Compound & Space group & Case & Method & Computed E_gap [eV] \\
\hline
Ga5ZnAg6 & No. 12 & (010) surface plane, 13.1 Å slab & hybrid DFT (HSE06) & 0.00 \\
BiCs2F6 & No. 225 & (111) surface plane, 21.5 Å slab & HSEsol & 0.00 \\
CuCo8 & No. 139 & - & BEEF-vdW & 0.00 \\
CrTa2 & No. 139 & - & DFT (PBEsol) & 0.00 \\